hydroxylated monoclinic ZrO<sub>2</sub>(-111) surface with a bridging OH density of 4.5 nm⁻², reaction O-H* + (O)2Zr(NMe2)2* → (O)3Zr(NMe2)* + HNMe2 (later ligand exchange; following O-H* + Zr(NMe2)4 → O-Zr(NMe2)3* + HNMe2 and then O-H* + O-Zr(NMe2)3* → (O)2Zr(NMe2)2* + HNMe2; the grafted Zr is bonded to four O of the surface), A = 1.33 nm² per surface cell by rev-vdW-DF2//r2SCAN+rVV10 (remark: not checked against measurements; the initial surface has a lower form) -> reaction energy to separated products at the most favourable site found 0.56 eV
hydrogenated amorphous silicon nitride (SiN:H) with 20% H (modelled as Si44N62H26), reaction Si-N + H2 → Si-H + H-N of one molecule with one Si-N bond, at one 1.71 Å bond picked as typical, with the attacked Si bonded to 4 N, and the leaving N to 3 Si at angles of 111° and 131° to the bond by PBE0-D3(BJ) on r2SCAN+rVV10 geometries (remark: the same calculation in r2SCAN+rVV10 missed its lab check on reaction energies; the glass is a bond-switching model; the attacked bond doesn't fully break) -> reaction energy ΔE referenced to the isolated molecule and the bare glass, negative if favorable 1.62 eV
CH<sub>3</sub>* -> CH<sub>2</sub>* + H* on IrSi(011) with Si termination, in the b < a < c setting by r2SCAN+rVV10//rev-vdW-DF2 (remark: not checked against measurements) -> reaction energy for separately adsorbed reactants and products 0.44 eV
amorphous HfO<sub>2</sub> film surface with an areal OH density of 6.7/nm², reaction O-H* + Hf(MeCp)2Me(OMe) → O-Hf(MeCp)2Me* + MeOH (Hf(MeCp)2Me(OMe) = methoxo(methyl)bis(methylcyclopentadienyl)hafnium) at a full inhibitor layer of aniline (bound by aniline + OH* → C6H6N* + H2O; 4.2 per nm²), less one molecule per cell,, A = 1.19 nm² per cell by r2SCAN+rVV10 (remark: not checked against measurements; a surface atom is drawn up, over an unknown barrier; one patch of a glass that a learned potential made) -> E(adsorbed products) − E(separated reactants) 0.79 eV, reaction energy from the separated reactants to the separated products 1.26 eV
surface reaction CHCHCC_ads → C<sub>2</sub>H<sub>2</sub>_ads + C2_ads on CoSi<sub>2</sub>(111), Si termination by r2SCAN+rVV10//rev-vdW-DF2 (remark: not checked against measurements) -> reaction energy for separately adsorbed reactants and products 0.02 eV
amorphous Si<sub>3</sub>N<sub>4</sub> surface terminated with 4.3 NH<sub>2</sub> and 4.3 NH per nm², etch step (*N)3Si(NH2) + HF(g) + HF(g) → (*N)2SiF(NH2) + *NH + HF(g) (HF breaking the Si-N back bond, with a second HF as the proton's relay), Si center with Si-N distances of 1.72, 1.75, 1.77 and 1.77 Å before reaction, 1.77 Å bond cleaved, 1.16 nm² simulation cell by HSE06-D3(BJ)//r2SCAN+rVV10 (remark: not checked against measurements; its edge-sharing tetrahedra may be unusually reactive; one patch of a glass that a learned potential made; one site of one small amorphous model; the surface is metastable, as it has a lower form) -> reaction energy from separated reactants to separated products -1.05 eV
H atom transfer from adsorbed HCN to the Si-terminated Mo<sub>5</sub>Si<sub>3</sub>(110) surface, leaving CN* by rev-vdW-DF2 (remark: not checked against measurements) -> reaction energy for separately adsorbed reactants and products -0.18 eV
elementary step CH<sub>2</sub>C(C)C(C)CHCHCC* + * → CH<sub>2</sub>C(C)C(C)CHCHC* + C* on Ru(0001) by RPBE//rev-vdW-DF2 (remark: not checked against measurements) -> reaction energy for separately adsorbed reactants and products -0.59 eV
decomposition of adsorbed Si(CH<sub>3</sub>)<sub>2</sub>(OC(CH<sub>3</sub>)(CHC(CH<sub>3</sub>)(O))) to adsorbed acetylacetonate and adsorbed Si(CH<sub>3</sub>)<sub>2</sub> on Ir(111), acac: acetylacetonate by RPBE//rev-vdW-DF2 (remark: not checked against measurements) -> reaction energy for separately adsorbed reactants and products 0.03 eV
dissociation of adsorbed Ti(CH<sub>2</sub>)Cl<sub>3</sub> into adsorbed TiCl<sub>3</sub> and CH<sub>2</sub> on Si-terminated C49 TiSi<sub>2</sub>(021) (lattice parameters a < c < b) by rev-vdW-DF2 (remark: this method puts whole depositions too far uphill; the surface itself rearranges) -> reaction energy for separately adsorbed reactants and products -0.36 eV
the reaction N2* → 2 N* on Mo(110) precovered with 10.7 O per nm², 1.12 nm² cell by optB88-vdW//rev-vdW-DF2 (remark: not checked against measurements; the layer rearranges into a higher form than its reference, and a lower one may exist; the layer has a lower arrangement that the search missed) -> reaction energy for separately adsorbed reactants and products -2.26 eV
organosilicate glass (SiCOH) with one methyl group to three Si (modelled as Si30C10O55H30), reaction Si-O + H2 → Si-H + H-O of one molecule with one Si-O bond, at one 1.61 Å bond picked as typical, with the attacked Si bonded to 4 O, and the leaving O to 2 Si at an angle of 142° to the bond by PBE0-D3(BJ) on r2SCAN+rVV10 geometries (remark: the same calculation in r2SCAN+rVV10 missed its lab check on reaction energies; the glass is a bond-switching model) -> reaction energy ΔE referenced to the isolated molecule and the bare glass, negative if favorable 1.24 eV
clean (010) surface of orthorhombic NiSi (Pnma, b < a and b < c), reaction aniline → NHPh* + H* (by N-H scission), A = 1.13 nm² per cell by rev-vdW-DF2//r2SCAN+rVV10 (remark: not checked against measurements; the slab has a lower form) -> E(adsorbed products) − E(separated reactants) -1.08 eV
Me-amd* + SiCl* formation from SiClN(C(CH<sub>3</sub>)(NCH<sub>3</sub>))(CH<sub>3</sub>)* on (100)-oriented, Co/Si-terminated CoSi, Me-amd: N,N'-dimethylacetamidinate by RPBE//rev-vdW-DF2 (remark: not checked against measurements) -> reaction energy for separately adsorbed reactants and products -0.43 eV
reaction HF* → F* + H* on Al-terminated θ-CuAl2(001) precovered with 10.9 F per nm², in-plane cell area 1.46 nm² by r2SCAN+rVV10//rev-vdW-DF2 (remark: not checked against measurements; the surface itself rearranges; the layer rearranges into a lower form than its reference; the layer has a lower arrangement that the search missed; the search may have missed a lower arrangement of the layer; may include a further rebuilding of the surface) -> reaction energy for separately adsorbed reactants and products -2.74 eV
amorphous SiO<sub>2</sub> film surface with an areal OH density of 4.1/nm², reaction O-H* + LaCp3 → O-La(C5H5)2* + CpH (LaCp3 = tris(cyclopentadienyl)lanthanum), A = 1.45 nm² per cell by ωB97M-V//r2SCAN+rVV10 (remark: not checked against measurements; one patch of a glass that a learned potential made; the slab has a lower form) -> E(adsorbed products) − E(separated reactants) -1.72 eV, reaction energy from the separated reactants to the separated products -1.01 eV, reaction energy for desorption of the gaseous product 0.71 eV
Si<sub>30</sub>B<sub>8</sub>O<sub>72</sub> model of borosilicate glass with four B for every 15 Si, reaction B-O + NH3 → B-NH2 + H-O of one molecule with one B-O bond, at one 1.37 Å bond of the attacked BO3 unit, selected for low transition-state energy, the leaving O bridging 1 B and 1 Si at an angle of 124° by r2SCAN on r2SCAN+rVV10 geometries (remark: the same calculation in r2SCAN+rVV10 missed its lab check on reaction energies; the glass is a bond-switching model) -> reaction energy ΔE referenced to the isolated molecule and the bare glass, negative if favorable -0.23 eV
reaction CNH* → NH* + C* on Si-terminated TiSi(210) (axes b < c < a) by RPBE//rev-vdW-DF2 (remark: not checked against measurements; the surface itself rearranges) -> reaction energy for separately adsorbed reactants and products -0.36 eV
CCCCC* → CCC* + C2* on Al/Ni-terminated NiAl(110) by r2SCAN+rVV10//rev-vdW-DF2 (remark: not checked against measurements) -> reaction energy for separately adsorbed reactants and products 0.07 eV
TiH(NH)* → TiH* + NH* on N/Ti-terminated TiN(100) by RPBE//rev-vdW-DF2 (remark: this method puts whole depositions too far uphill) -> reaction energy for separately adsorbed reactants and products 2.16 eV
the reaction CH3O* → CH3* + O* on Si-terminated ZrSi2(021) (axes c < a < b) by optB88-vdW//rev-vdW-DF2 (remark: not checked against measurements) -> reaction energy for separately adsorbed reactants and products -1.40 eV
the reaction CH3C(C)CH3* → CH3C(C)CH2* + H* on Ni(111) by optB88-vdW//rev-vdW-DF2 (remark: not checked against measurements) -> reaction energy for separately adsorbed reactants and products 0.25 eV
elementary step *CH<sub>3</sub>CCH → *CH<sub>3</sub>CC + *H over Sc/Si-terminated ScSi(010) (lattice parameters ordered c < a < b) by rev-vdW-DF2 (remark: not checked against measurements) -> reaction energy for separately adsorbed reactants and products 0.07 eV
Al(C<sub>2</sub>H<sub>5</sub>)F* → AlF* + C<sub>2</sub>H<sub>5</sub>* on Al/Ir-terminated IrAl(110) by rev-vdW-DF2 (remark: this method puts whole depositions too far uphill) -> reaction energy for separately adsorbed reactants and products -0.03 eV